Computed values

trigonal ordered In0.25Al0.75Sb0.25As0.75 (space group P3m1), -1.5% biaxial strain parallel to (10-10) / PET-OMat-S (machine-learned potential) / average volume per atom 26.1 Å3/atom